{"compound": "the sixth transition state in the aqueous cleavage of the Si-N bond of Si(NH2)3-NHBH2 (a cluster model of SiBN) by water (helped by H3PO4)", "system": "3 further explicit waters, etchant at 1 mol/L, associative path; at this point: Si-N breaks", "method": "ωB97M-V/SMD//B3LYP-D4", "Si-N Wiberg bond order (bond to the leaving group)": 0.21, "intrinsic atomic orbital charge on the central Si [e]": 1.78, "intrinsic atomic orbital charge on the leaving N [e]": -0.80}
{"compound": "transition state 2 for Si-N bond breaking in the silicon nitride model cluster Si(NH2)2(OH)-NHSiH3 by H3O⁺ in aqueous acid", "system": "2 further explicit waters, etchant at 1 mol/L, associative path; at this point: 3 H transfers", "method": "ωB97M-V/SMD//B3LYP-D4", "Si-N Wiberg bond order (bond to the leaving group)": 0.76, "intrinsic atomic orbital charge on the central Si [e]": 1.77, "intrinsic atomic orbital charge on the leaving N [e]": -1.18}
{"compound": "the third intermediate in the aqueous cleavage of the Si-N bond of Si(NH2)3-N(CH3)SiH3 (a cluster model of SiCN) by HF with H3O⁺", "system": "3 further explicit waters, etchant at 1 mol/L, its parts already together, associative path; at this point: adduct", "method": "ωB97M-V/SMD//B3LYP-D4", "Si-N Wiberg bond order (bond to the leaving group)": 0.78, "Si-O Wiberg bond order (new bond)": 0.81}
{"compound": "first transition state in the aqueous cleavage of the Si-N bond of Si(NH2)2(OH)-N(SiH3)2 (a cluster model of silicon nitride) by two HF", "system": "3 further explicit waters, etchant at 1 mol/L, its parts already together, associative path; at this point: Si-F forms and H transfer", "method": "ωB97M-V/SMD//B3LYP-D4", "Si-N Wiberg bond order (bond to the leaving group)": 0.75, "intrinsic atomic orbital charge on the central Si [e]": 1.79, "intrinsic atomic orbital charge on the leaving N [e]": -1.33, "Si-F Wiberg bond order (forming bond)": 0.16}
{"compound": "first transition state in the aqueous cleavage of the Si-N bond of Si(NH2)2-NH in the ring Si(NH2)2NH(SiH2NH)3 (a cluster model of silicon nitride) by water (helped by H3PO4)", "system": "3 further explicit waters, etchant at 1 mol/L, associative path; at this point: Si-O forms", "method": "ωB97M-V/SMD//B3LYP-D4", "Si-N Wiberg bond order (bond to the leaving group)": 0.83, "intrinsic atomic orbital charge on the central Si [e]": 1.75, "intrinsic atomic orbital charge on the leaving N [e]": -1.17, "Si-O Wiberg bond order (forming bond)": 0.04}
{"compound": "the third transition state in the aqueous cleavage of the Si-N bond of Si(NH2)2(OH)-NHSiH3 (a cluster model of silicon nitride) by HF", "system": "4 further explicit waters, etchant at 1 mol/L, associative path; at this point: 2 H transfers", "method": "ωB97M-V/SMD//B3LYP-D4", "Si-N Wiberg bond order (bond to the leaving group)": 0.44, "intrinsic atomic orbital charge on the central Si [e]": 1.82, "intrinsic atomic orbital charge on the leaving N [e]": -0.94}
{"compound": "the second transition state in the aqueous cleavage of the Si-N bond of Si(OSiH3)3-NHSiH3 (a cluster model of silicon oxynitride) by OH⁻ with N(CH3)4⁺", "system": "3 further explicit waters, etchant at 1 mol/L, its parts already together, associative path; at this point: Si-N breaks and 2 H transfers", "method": "ωB97M-V/SMD//B3LYP-D4", "Si-N Wiberg bond order (bond to the leaving group)": 0.49, "intrinsic atomic orbital charge on the central Si [e]": 1.81, "intrinsic atomic orbital charge on the leaving N [e]": -1.03}
{"compound": "third transition state in the aqueous cleavage of the Si-N bond of SiCl(OH)2-NHSiH3 (a cluster model of nitride with leftover Cl) by F⁻ with NH4⁺", "system": "3 further explicit waters, etchant at 1 mol/L, its parts already together, associative path; at this point: H transfer", "method": "ωB97M-V/SMD//B3LYP-D4", "Si-N Wiberg bond order (bond to the leaving group)": 0.39, "intrinsic atomic orbital charge on the central Si [e]": 1.77, "intrinsic atomic orbital charge on the leaving N [e]": -0.94}
{"compound": "second transition state in the aqueous cleavage of the Si-N bond of Si(NH2)2(OH)-NHSiH3 (a cluster model of silicon nitride) by water", "system": "no further explicit waters, etchant at 1 mol/L, associative path; at this point: Si-N breaks and H transfer", "method": "ωB97M-V/SMD//B3LYP-D4", "Si-N Wiberg bond order (bond to the leaving group)": 0.39, "intrinsic atomic orbital charge on the central Si [e]": 1.78, "intrinsic atomic orbital charge on the leaving N [e]": -1.09}
{"compound": "the third transition state in the aqueous cleavage of the Si-N bond of Si(NH2)2(OH)-NHSiH3 (a cluster model of silicon nitride) by acid hydrolysis with H3O⁺", "system": "2 further explicit waters, etchant at 1 mol/L, associative path; at this point: Si-O forms", "method": "ωB97M-V/SMD//B3LYP-D4", "Si-N Wiberg bond order (bond to the leaving group)": 0.70, "intrinsic atomic orbital charge on the central Si [e]": 1.78, "intrinsic atomic orbital charge on the leaving N [e]": -1.20, "Si-O Wiberg bond order (forming bond)": 0.21}
{"compound": "reaction intermediate for Si–N bond cleavage by H2PO4⁻ in the SiCN cluster model Si(CH3)(OH)2-NHSiH3 in aqueous solution", "system": "3 further explicit waters, etchant at 1 mol/L, associative path; at this point: adduct", "method": "ωB97M-V/SMD//B3LYP-D4", "Si-N Wiberg bond order (bond to the leaving group)": 0.33, "intrinsic atomic orbital charge on the central Si [e]": 1.75, "intrinsic atomic orbital charge on the leaving N [e]": -0.94}
{"compound": "transition state in the aqueous cleavage of the Si-N bond of Si(NH2)2(OH)-NH2 (a cluster model of silicon nitride) by water (helped by NH3)", "system": "3 further explicit waters, etchant at 1 mol/L, direct path with no adduct; at this point: Si-O forms, Si-N breaks and H transfer", "method": "ωB97M-V/SMD//B3LYP-D4", "Si-N Wiberg bond order (bond to the leaving group)": 0.46, "intrinsic atomic orbital charge on the central Si [e]": 1.74, "intrinsic atomic orbital charge on the leaving N [e]": -0.77, "Si-O Wiberg bond order (forming bond)": 0.19}
{"compound": "first intermediate, Si-N hydrolysis of Si(NH2)2(OH)-NHSiH3 (silicon nitride cluster) by H₂O, aq.", "system": "2 further explicit waters, in pure water, associative path; at this point: adduct", "method": "ωB97M-V/SMD//B3LYP-D4", "Si-N Wiberg bond order (bond to the leaving group)": 0.75, "intrinsic atomic orbital charge on the central Si [e]": 1.77, "intrinsic atomic orbital charge on the leaving N [e]": -1.18}
{"compound": "TS1 for hydrolysis of the Si-N bond by water in the silicon nitride cluster Si(NH2)3-NH2, aqueous", "system": "4 further explicit waters, in pure water, associative path; at this point: Si-O forms", "method": "ωB97M-V/SMD//B3LYP-D4", "Si-N Wiberg bond order (bond to the leaving group)": 0.80, "intrinsic atomic orbital charge on the central Si [e]": 1.74, "intrinsic atomic orbital charge on the leaving N [e]": -1.01, "Si-O Wiberg bond order (forming bond)": 0.14}
{"compound": "the second intermediate in the aqueous cleavage of the Si-N bond of SiF3-NHSi(NH2)3 (a cluster model of silicon nitride) by water", "system": "3 further explicit waters, in pure water, associative path; at this point: adduct", "method": "ωB97M-V/SMD//B3LYP-D4", "Si-N Wiberg bond order (bond to the leaving group)": 0.74, "intrinsic atomic orbital charge on the central Si [e]": 1.95, "intrinsic atomic orbital charge on the leaving N [e]": -1.20, "Si-O Wiberg bond order (new bond)": 0.68}
{"compound": "the first transition state in the aqueous cleavage of the Si-N bond of Si(CH3)2(NH2)-NHSiH3 (a cluster model of SiCN) by HF with H3PO4", "system": "3 further explicit waters, etchant at 1 mol/L, its parts already together, associative path; at this point: Si-F forms and H transfer", "method": "ωB97M-V/SMD//B3LYP-D4", "Si-N Wiberg bond order (bond to the leaving group)": 0.78, "intrinsic atomic orbital charge on the central Si [e]": 1.59, "intrinsic atomic orbital charge on the leaving N [e]": -1.14, "Si-F Wiberg bond order (forming bond)": 0.14}
{"compound": "second intermediate in the aqueous cleavage of the Si-N bond of SiCl(OH)2-NHSiH3 (a cluster model of nitride with leftover Cl) by two HF", "system": "3 further explicit waters, etchant at 1 mol/L, its parts already together, associative path; at this point: adduct", "method": "ωB97M-V/SMD//B3LYP-D4", "Si-N Wiberg bond order (bond to the leaving group)": 0.48, "intrinsic atomic orbital charge on the central Si [e]": 1.80, "intrinsic atomic orbital charge on the leaving N [e]": -0.96, "Si-F Wiberg bond order (new bond)": 0.59}
{"compound": "the second intermediate in the aqueous cleavage of the Si-N bond of Si(NHSiH3)2(OH)-NHSiH3 (a cluster model of silicon nitride) by F⁻ with NH4⁺", "system": "3 further explicit waters, etchant at 1 mol/L, its parts already together, associative path; at this point: adduct", "method": "ωB97M-V/SMD//B3LYP-D4", "Si-N Wiberg bond order (bond to the leaving group)": 0.41, "intrinsic atomic orbital charge on the central Si [e]": 1.78, "intrinsic atomic orbital charge on the leaving N [e]": -0.95, "Si-F Wiberg bond order (new bond)": 0.45}
{"compound": "TS2 for cleavage of the Si–N bond of Si(NHSiH3)3–NH2 (silicon nitride cluster model) by aqueous NH3", "system": "3 further explicit waters, etchant at 1 mol/L, associative path; at this point: H transfer", "method": "ωB97M-V/SMD//B3LYP-D4", "Si-N Wiberg bond order (bond to the leaving group)": 0.53, "intrinsic atomic orbital charge on the central Si [e]": 1.69, "intrinsic atomic orbital charge on the leaving N [e]": -0.90}
{"compound": "third transition state in the aqueous cleavage of the Si-N bond of Si(SiH3)2(NH2)-NHSiH3 (a cluster model of silicon-rich nitride) by OH⁻", "system": "3 further explicit waters, etchant at 1 mol/L, associative path; at this point: Si-O forms", "method": "ωB97M-V/SMD//B3LYP-D4", "Si-N Wiberg bond order (bond to the leaving group)": 0.70, "intrinsic atomic orbital charge on the central Si [e]": 1.11, "intrinsic atomic orbital charge on the leaving N [e]": -1.18, "Si-O Wiberg bond order (forming bond)": 0.11}
{"compound": "aqueous-phase TS2 for Si-N bond dissociation of the silicon nitride cluster Si(NH2)3-NH2 by F⁻", "system": "6 further explicit waters, etchant at 1 mol/L, associative path; at this point: H transfer", "method": "ωB97M-V/SMD//B3LYP-D4", "Si-N Wiberg bond order (bond to the leaving group)": 0.54, "intrinsic atomic orbital charge on the central Si [e]": 1.76, "intrinsic atomic orbital charge on the leaving N [e]": -0.92}
{"compound": "ninth transition state in the aqueous cleavage of the Si-N bond of SiF2-NH in the ring SiF2NH(SiH2NH)3 (a cluster model of silicon nitride) by water (helped by H3PO4)", "system": "3 further explicit waters, etchant at 1 mol/L, associative path; at this point: Si-N breaks", "method": "ωB97M-V/SMD//B3LYP-D4", "Si-N Wiberg bond order (bond to the leaving group)": 0.21, "intrinsic atomic orbital charge on the central Si [e]": 1.95, "intrinsic atomic orbital charge on the leaving N [e]": -0.99}
{"compound": "second transition state in the aqueous cleavage of the Si-N bond of Si(OH)3-N(SiH3)2 (a cluster model of silicon nitride) by H2O2 (keeping its O-O bond)", "system": "3 further explicit waters, etchant at 1 mol/L, associative path; at this point: H transfer", "method": "ωB97M-V/SMD//B3LYP-D4", "Si-N Wiberg bond order (bond to the leaving group)": 0.51, "intrinsic atomic orbital charge on the central Si [e]": 1.82, "intrinsic atomic orbital charge on the leaving N [e]": -1.24}
{"compound": "the second transition state in the aqueous cleavage of the Si-N bond of SiCl(OH)2-NHSiH3 (a cluster model of nitride with leftover Cl) by H2PO4⁻", "system": "3 further explicit waters, etchant at 1 mol/L, associative path; at this point: H transfer", "method": "ωB97M-V/SMD//B3LYP-D4", "Si-N Wiberg bond order (bond to the leaving group)": 0.62, "intrinsic atomic orbital charge on the central Si [e]": 1.75, "intrinsic atomic orbital charge on the leaving N [e]": -1.08}
{"compound": "SiF3-N(SiH3)2 (silicon nitride cluster model) + H3PO4 in water at the first intermediate of Si-N cleavage", "system": "1 further explicit water, etchant at 1 mol/L, associative path; at this point: adduct", "method": "ωB97M-V/SMD//B3LYP-D4", "Si-N Wiberg bond order (bond to the leaving group)": 0.77, "intrinsic atomic orbital charge on the central Si [e]": 1.97, "intrinsic atomic orbital charge on the leaving N [e]": -1.33, "Si-O Wiberg bond order (new bond)": 0.44}
{"compound": "fourth intermediate in the aqueous cleavage of the Si-N bond of Si(NH2)F2-NHSiH3 (a cluster model of silicon nitride) by HF with H3PO4", "system": "3 further explicit waters, etchant at 1 mol/L, its parts already together, associative path; at this point: adduct", "method": "ωB97M-V/SMD//B3LYP-D4", "Si-N Wiberg bond order (bond to the leaving group)": 0.59, "intrinsic atomic orbital charge on the central Si [e]": 2.01, "intrinsic atomic orbital charge on the leaving N [e]": -0.98}
{"compound": "the second transition state in the aqueous cleavage of the Si-N bond of SiH(OH)2-NHSiH3 (a cluster model of silicon nitride) by HO2⁻ (keeping its O-O bond)", "system": "3 further explicit waters, etchant at 1 mol/L, associative path; at this point: H transfer", "method": "ωB97M-V/SMD//B3LYP-D4", "Si-N Wiberg bond order (bond to the leaving group)": 0.50, "intrinsic atomic orbital charge on the central Si [e]": 1.57, "intrinsic atomic orbital charge on the leaving N [e]": -1.07}
{"compound": "second transition state in the aqueous cleavage of the Si-N bond of Si(OSiH3)2(NH2)-NHSiH3 (a cluster model of silicon oxynitride) by H2PO4⁻", "system": "3 further explicit waters, etchant at 1 mol/L, associative path; at this point: H transfer", "method": "ωB97M-V/SMD//B3LYP-D4", "Si-N Wiberg bond order (bond to the leaving group)": 0.55, "intrinsic atomic orbital charge on the central Si [e]": 1.83, "intrinsic atomic orbital charge on the leaving N [e]": -1.08}
{"compound": "Si(NHSiH3)(NH2)2-NH2 cluster model of silicon nitride at the second transition state of NH3-mediated Si–N bond hydrolysis in water", "system": "3 further explicit waters, etchant at 1 mol/L, associative path; at this point: H transfer", "method": "ωB97M-V/SMD//B3LYP-D4", "Si-N Wiberg bond order (bond to the leaving group)": 0.60, "intrinsic atomic orbital charge on the central Si [e]": 1.71, "intrinsic atomic orbital charge on the leaving N [e]": -0.99}
{"compound": "third transition structure of aqueous F⁻ cleaving the Si-N bond of Si(NH2)3-NH2 (silicon nitride cluster model)", "system": "1 further explicit water, etchant at 1 mol/L, associative path; at this point: Si-N breaks", "method": "ωB97M-V/SMD//B3LYP-D4", "Si-N Wiberg bond order (bond to the leaving group)": 0.15, "intrinsic atomic orbital charge on the central Si [e]": 1.81, "intrinsic atomic orbital charge on the leaving N [e]": -0.85}